{"compound": "InGaZnO4 (amorphous, quench rate = 270 K/ps)", "system": "O atom (bonded to 2 In and 2 Zn; 2.40 Å from the defect) at interstitial H (charge -1; as H on metal; nearest metals Ga at 1.8 Å, Zn at 1.8 Å, Zn at 2.0 Å, Ga at 2.7 Å and In at 3.5 Å)", "method": "HSE06 on r2SCAN geometries", "remark": "such values missed their lab check; a learned potential made the glass; usually not the lowest form at this charge", "¹⁷O quadrupolar coupling constant C_Q [MHz]": 1.86}
{"compound": "amorphous In-Ga-Zn oxide (In:Ga:Zn = 4:2:3)", "system": "O atom (bonded to 2 In, 1 Ga and 1 Zn at 1.88 to 2.31 Å), defect-free, quenched sample 3", "method": "DFT (r2SCAN)", "remark": "such values missed their lab check; a learned potential made the glass", "¹⁷O quadrupolar coupling constant C_Q [MHz]": 2.54, "EFG tensor asymmetry": 0.27}
{"compound": "amorphous In-Ga-Zn oxide (In:Ga:Zn = 1:3:2)", "system": "O atom (bonded to 2 Ga and 1 Zn at 1.84 to 1.97 Å) (the lower in coupling of 2 such), defect-free, quenched sample 3", "method": "DFT (r2SCAN)", "remark": "such values missed their lab check; a learned potential made the glass", "¹⁷O quadrupolar coupling constant C_Q [MHz]": 4.34, "EFG tensor asymmetry": 0.52}
{"compound": "Ga2O3 (amorphous)", "system": "O atom (bonded to 3 Ga; 3.68 Å from the defect) at interstitial H (charge -1; as a hydroxyl; nearest metals Ga at 2.4 Å, Ga at 2.4 Å, Ga at 2.8 Å, Ga at 3.2 Å and Ga at 3.4 Å)", "method": "HSE06 on r2SCAN geometries", "remark": "such values missed their lab check; a learned potential made the glass; metals trap two of the electrons, and in HSE06 such forms are almost never as stable as charge +1; includes a lasting rearrangement of the glass", "¹⁷O quadrupolar coupling constant C_Q [MHz]": -3.41}
{"compound": "amorphous mixed oxide of indium, gallium and zinc in the atomic proportions 2:1:1", "system": "O atom (bonded to 2 In, 1 Ga and 1 Zn; 2.89 Å from the defect) at an O vacancy holding one H (charge -1; as H on metal; the missing O was bonded to 1 In and 2 Ga; nearest metals Ga at 1.8 Å, In at 2.1 Å, Ga at 2.7 Å, In at 3.2 Å and Zn at 3.3 Å)", "method": "LAK on r2SCAN geometries", "remark": "such values missed their lab check; a learned potential made the glass; it may ionize in a larger cell; metals trap two of the electrons, and in HSE06 such forms are almost never as stable as charge +1; includes a lasting rearrangement of the glass", "¹⁷O quadrupolar coupling constant C_Q [MHz]": -2.16}
{"compound": "amorphous mixed oxide of indium, gallium and zinc in the atomic proportions 5:1:6", "system": "O atom (bonded to 3 In and 1 Zn; 3.23 Å from the defect) at interstitial H (charge -1; as a hydroxyl; nearest metals In at 2.6 Å, In at 2.7 Å, In at 2.7 Å, Zn at 2.8 Å and Ga at 2.9 Å)", "method": "HSE06 on r2SCAN geometries", "remark": "such values missed their lab check; a learned potential made the glass; metals trap two of the electrons, and in HSE06 such forms are almost never as stable as charge +1; includes a lasting rearrangement of the glass", "¹⁷O quadrupolar coupling constant C_Q [MHz]": -2.72}
{"compound": "amorphous In-Zn oxide (In:Zn = 1:5)", "system": "O atom (bonded to 4 Zn at 1.87 to 2.11 Å), defect-free, quenched sample 1", "method": "LAK on r2SCAN geometries", "remark": "such values missed their lab check; a learned potential made the glass", "¹⁷O quadrupolar coupling constant C_Q [MHz]": -2.38}
{"compound": "amorphous mixed oxide of indium, gallium and zinc in the atomic proportions 4:1:1", "system": "O atom (bonded to 4 In at 2.11 to 2.21 Å), pristine, quenched model 1", "method": "LAK on r2SCAN geometries", "remark": "such values missed their lab check; a learned potential made the glass", "¹⁷O quadrupolar coupling constant C_Q [MHz]": -1.43}
{"compound": "amorphous mixed oxide of indium, gallium and zinc in the atomic proportions 1:1:2", "system": "O atom (bonded to 2 Ga and 1 Zn at 1.82 to 2.01 Å), pristine, quenched model 6", "method": "HSE06 on r2SCAN geometries", "remark": "such values missed their lab check; a learned potential made the glass", "¹⁷O quadrupolar coupling constant C_Q [MHz]": 5.38}
{"compound": "amorphous In-Ga-Zn oxide (In:Ga:Zn = 10:1:1)", "system": "O atom (bonded to 3 In and 1 Ga; 2.52 Å from the defect) at interstitial H (charge -1; as a hydroxyl; nearest metals In at 2.6 Å, Ga at 2.7 Å, In at 2.7 Å, In at 2.7 Å and In at 2.8 Å)", "method": "LAK on r2SCAN geometries", "remark": "such values missed their lab check; a learned potential made the glass; it may ionize in a larger cell; metals trap two of the electrons, and in HSE06 such forms are almost never as stable as charge +1", "¹⁷O quadrupolar coupling constant C_Q [MHz]": 2.11}
{"compound": "amorphous mixed oxide of indium, gallium and zinc in the atomic proportions 1:3:6", "system": "O atom (bonded to 1 Ga and 3 Zn; 3.99 Å from the defect) at interstitial H (charge -1; as a hydroxyl; nearest metals Ga at 2.3 Å, Zn at 2.4 Å, Zn at 2.5 Å, Zn at 2.6 Å and Zn at 2.6 Å)", "method": "HSE06 on r2SCAN geometries", "remark": "such values missed their lab check; a learned potential made the glass; metals trap two of the electrons, and in HSE06 such forms are almost never as stable as charge +1; includes a lasting rearrangement of the glass", "¹⁷O quadrupolar coupling constant C_Q [MHz]": -2.28}
{"compound": "amorphous In-Ga-Zn oxide (In:Ga:Zn = 2:3:1)", "system": "O atom (bonded to 2 Ga and 1 Zn; 3.32 Å from the defect) at an O vacancy (charge 0; the missing O was bonded to 1 In and 2 Ga; nearest metals In at 1.4 Å, Ga at 2.0 Å, Ga at 2.5 Å, Zn at 3.5 Å and Ga at 3.5 Å)", "method": "HSE06 on r2SCAN geometries", "remark": "such values missed their lab check; a learned potential made the glass", "¹⁷O quadrupolar coupling constant C_Q [MHz]": 5.75}
{"compound": "amorphous mixed oxide of indium, gallium and zinc in the atomic proportions 2:2:1", "system": "O atom (of a hydroxyl; neighbours Ga at 1.97 Å (which has 5 O), Ga at 1.99 Å (5 O), Zn at 2.37 Å (5 O); H at 0.990 Å; 0.99 Å from the defect) at interstitial H (charge +1; as a hydroxyl; nearest metals Ga at 2.3 Å, Ga at 2.5 Å, Ga at 2.5 Å, In at 2.6 Å and Zn at 3.0 Å)", "method": "LAK on r2SCAN geometries", "remark": "such values missed their lab check; a learned potential made the glass", "¹⁷O quadrupolar coupling constant C_Q [MHz]": -5.33, "EFG tensor asymmetry": 0.37}
{"compound": "In2O3 (amorphous)", "system": "O atom (bonded to 3 In; 3.18 Å from the defect) at interstitial H (charge -1; as H on metal; nearest metals In at 1.7 Å, In at 2.0 Å, In at 3.0 Å, In at 3.1 Å and In at 3.1 Å)", "method": "HSE06 on r2SCAN geometries", "remark": "such values missed their lab check; a learned potential made the glass; usually not the lowest form at this charge; includes a lasting rearrangement of the glass", "¹⁷O quadrupolar coupling constant C_Q [MHz]": 6.27}
{"compound": "amorphous In-Ga-Zn oxide (In:Ga:Zn = 5:1:3)", "system": "O atom (bonded to 2 In and 2 Zn; 2.83 Å from the defect) at an O vacancy holding two H (charge +2; as one H on metal and a hydroxyl; the missing O was bonded to 3 In and 1 Ga; nearest metals Ga at 1.8 Å, In at 2.3 Å, In at 2.3 Å, In at 2.3 Å and In at 3.5 Å)", "method": "HSE06 on r2SCAN geometries", "remark": "such values missed their lab check; a learned potential made the glass", "¹⁷O quadrupolar coupling constant C_Q [MHz]": 2.83}
{"compound": "a-Ga-Zn-O (cation ratio Ga:Zn = 1:5)", "system": "O atom (bonded to 5 Zn; 2.91 Å from the defect) at an O vacancy (charge +2; the missing O was bonded to 4 Zn; nearest metals Zn at 2.1 Å, Zn at 2.3 Å, Zn at 2.3 Å, Zn at 2.4 Å and Zn at 2.9 Å)", "method": "LAK on r2SCAN geometries", "remark": "such values missed their lab check; a learned potential made the glass", "¹⁷O quadrupolar coupling constant C_Q [MHz]": 2.32}
{"compound": "amorphous mixed oxide of indium, gallium and zinc in the atomic proportions 1:4:1", "system": "O atom (bonded to 3 Ga; 1.72 Å from the defect) at interstitial H (charge -1; as a hydroxyl; nearest metals Ga at 2.4 Å, Ga at 2.4 Å, Ga at 2.4 Å, Ga at 2.5 Å and Ga at 2.8 Å)", "method": "LAK on r2SCAN geometries", "remark": "such values missed their lab check; a learned potential made the glass; it may ionize in a larger cell; metals trap two of the electrons, and in HSE06 such forms are almost never as stable as charge +1", "¹⁷O quadrupolar coupling constant C_Q [MHz]": 4.03}
{"compound": "amorphous mixed oxide of indium, gallium and zinc in the atomic proportions 1:1:4", "system": "O atom (bonded to 2 Ga and 1 Zn; to 2 Ga and 2 Zn without the defect; 3.86 Å from the defect) at an O vacancy holding one H (charge +1; as H on metal; the missing O was bonded to 1 In and 2 Zn; nearest metals Zn at 1.8 Å, In at 2.0 Å, Zn at 3.0 Å, Zn at 3.1 Å and Ga at 3.1 Å)", "method": "HSE06 on r2SCAN geometries", "remark": "such values missed their lab check; a learned potential made the glass", "¹⁷O quadrupolar coupling constant C_Q [MHz]": 5.70}
{"compound": "amorphous mixed oxide of indium, gallium and zinc in the atomic proportions 2:1:3", "system": "O atom (bonded to 3 Zn; 3.22 Å from the defect) at an O vacancy (charge 0; the missing O was bonded to 1 In, 1 Ga and 2 Zn; nearest metals Zn at 1.7 Å, In at 1.7 Å, Ga at 2.0 Å, Zn at 2.4 Å and Zn at 3.5 Å)", "method": "LAK on r2SCAN geometries", "remark": "such values missed their lab check; a learned potential made the glass; it may ionize in a larger cell; includes a lasting rearrangement of the glass", "¹⁷O quadrupolar coupling constant C_Q [MHz]": 2.84}
{"compound": "a-In-Ga-O (cation ratio In:Ga = 3:1)", "system": "O atom (bonded to 4 In; 2.91 Å from the defect) at an O vacancy holding two H (charge +2; as one H on metal and a hydroxyl; the missing O was bonded to 2 In and 2 Ga; nearest metals Ga at 2.0 Å, In at 2.2 Å, Ga at 2.2 Å, In at 2.7 Å and Ga at 3.4 Å)", "method": "LAK on r2SCAN geometries", "remark": "such values missed their lab check; a learned potential made the glass", "¹⁷O quadrupolar coupling constant C_Q [MHz]": 1.13}
{"compound": "a-In-Zn-O (cation ratio In:Zn = 1:2)", "system": "O atom (bonded to 1 In and 2 Zn; 2.53 Å from the defect) at an O vacancy holding two H (charge 0; as two H on metals; the missing O was bonded to 4 In; nearest metals In at 2.3 Å, In at 2.6 Å, In at 2.6 Å, In at 2.8 Å and Zn at 3.0 Å)", "method": "HSE06 on r2SCAN geometries", "remark": "such values missed their lab check; a learned potential made the glass", "¹⁷O quadrupolar coupling constant C_Q [MHz]": 4.37}
{"compound": "a-In-Ga-O (cation ratio In:Ga = 1:5)", "system": "O atom (bonded to 3 Ga at 1.82 to 1.97 Å) (the lower in coupling of 2 such), pristine, quenched model 2", "method": "DFT (r2SCAN)", "remark": "such values missed their lab check; a learned potential made the glass", "¹⁷O quadrupolar coupling constant C_Q [MHz]": 5.36, "EFG tensor asymmetry": 0.45}